Computed values

aqueous cleavage of the Ge-Ge bond of Ge(OGeH3)(GeH3)2-GeH3 (a cluster model of germanium under its native oxide) by water, 3 further explicit waters, in pure water, associative path by ωB97M-V/SMD//B3LYP-D4 (remark: this method missed its lab check) -> electronic energy change from the isolated reactants to the product complex -25.9 kJ/mol
Al(CH<sub>3</sub>)<sub>2</sub>/Al-terminated Al<sub>3</sub>Ta(110) with an Br precoverage of 7.2 nm⁻², 1.4 nm² cell by rev-vdW-DF2 (remark: the surface itself rearranges; the layer has a lower arrangement that the search missed; may include a further rebuilding of the surface) -> length of the Al–C bond in the adsorbed state 1.95 Å, length of the C–H bond in the adsorbed state 1.10 Å
reaction Zn(C2H5)2* → Zn(C2H5)* + C2H5* on Ir(111) precovered with 1.9 hfac per nm², 1.61 nm² cell, hfac: hexafluoroacetylacetonate by harmonic transition-state theory on RPBE//rev-vdW-DF2 (remark: may be too fast, as any rise to the separated fragments isn't counted; further bonds break past the saddle) -> base-10 logarithm of the reaction probability per incident gas molecule at 300 °C, if not blocked by the layer -15.2
reaction Al(CH3CH(CH2)CH3)3(g) + Ru(EtCp)2(g) → RuAl(s) + 3 CH3C(CH2)CH3(g) + 14/3 CH3CCH(g) + 7/6 H2(g) by CCSD(T) with measured sublimation enthalpies and rev-vdW-DF2's formation energy of the solid -> Δ<sub>r</sub>H(298 K) 8.64 eV
reaction TiCpCl3* + H* → TiCpCl2* + HCl* on Si/Ti-terminated Ti5Si3(0001) by optB88-vdW//rev-vdW-DF2 (remark: this method puts whole depositions too far uphill; the program warned about an electronic state; an adsorbate's ring lies on the surface, and has nearly left its metal) -> reaction energy for separately adsorbed reactants and products 1.28 eV
cubic copper (Fm-3m), pair of Mn atoms, each substituting for Cu,, 108-site supercell, 3.55 Å apart, on lattice sites 3.57 Å apart, sharing 4 host neighbours, parallel moments by r2SCAN meta-GGA (remark: not checked against measurements) -> energy of another magnetic state above this one, with antiparallel moments 0.036 eV
alpha-quartz SiO2 (P3221), C on O's site next to interstitial K, in its lowest form at each charge by HSE06 hybrid DFT (remark: not checked against measurements) -> Ω<sub>rel</sub> at q = 0 25.7 Å^3
aqueous HCl-assisted H<sub>2</sub>O<sub>2</sub> oxidation of the Ge-H bond of Ge(SiH<sub>3</sub>)<sub>3</sub>-H, a cluster model for SiGe, 3 further explicit waters, etchant at 1 mol/L, its parts already together, one-step oxidation by PBE0-D3(BJ)/SMD//B3LYP-D4 (remark: this method missed its lab check; the change with temperature is unreliable; ωB97M-V's barriers for Ge and SiGe are far above those from measured etch rates) -> log10 of the per-bond transition state theory rate in s⁻¹ at 80 °C with 1 M preformed etchant complex -4.0
β-Si<sub>3</sub>N<sub>4</sub>(0001) with 6.0 NH<sub>2</sub>/nm² and 6.0 NH/nm², band of the N-H stretch of hydrogen-bonded NH2 bonded to Si (the higher in wavenumber of 2 such; one mode per cell) at the reacting site before the step N-Hf(NH2)(NMe2)2* + NH3 → N-Hf(NH2)2(NMe2)* + HNMe2 (earlier: Hf(NMe2)4 binds at N-H and loses NMe2 as HNMe2, then NH3 replaces the grafted group's NMe2 with NH2, releasing HNMe2), 1.5 nm² cell by DFT (PBEsol) (remark: not checked against measurements) -> out-of-plane IR intensity per cell 7.0 km/mol
polar orthorhombic ZrO<sub>2</sub> (space group 29) with cation-site La at 6.25% and compensating O vacancies on 1.56% of the O sublattice, (111) film at -1% biaxial strain, one quasi-random Zr30La2O63 cell, uniform polarization reversal with the polar and spacer layers swapping roles by r2SCAN+rVV10 (remark: not checked against measurements) -> ferroelectric switching barrier 39.3 meV per formula unit, ΔE between final and initial polarization states, E<sub>final</sub> − E<sub>initial</sub>, with dopants kept on their original sites 29.9 meV per formula unit, spontaneous polarization P<sub>s</sub> (half the switched charge along c) 47.4 μC/cm², out-of-plane P<sub>s</sub> 27.9 μC/cm²
orthorhombic iridium monosilicide (Pnma), vacancy-mediated Na diffusion, on Si's site, paired with a vacancy of Si, axes b < a < c by PBEsol on r2SCAN geometries (remark: not checked against measurements; may not be converged with the cell's size; the host rearranges differently round the pair and the lone vacancy) -> solute–vacancy binding enthalpy at 0 K (positive when the pair is bound) 0.96 eV
the aqueous oxidation of the Si-Si bond of SiF3-SiH2BH3⁻ (a cluster model of boron-doped silicon) by peracetic acid, 3 further explicit waters, etchant at 1 mol/L, multistep oxidation by r2SCAN-D4/SMD//B3LYP-D4 (remark: this method missed its lab check) -> Gibbs free energy of the reactant complex relative to the separated reactants at 25 °C 19.5 kJ/mol, Gibbs free energy of the intermediate (adduct) relative to the separated reactants at 25 °C 35.2 kJ/mol, ΔG‡ of TS2 for Si–O formation with Si–Si cleavage, O–O cleavage and H transfer at 25 °C, measured from the separated reactants 22.0 kJ/mol, G(product complex) − G(separated reactants) at 25 °C -493.5 kJ/mol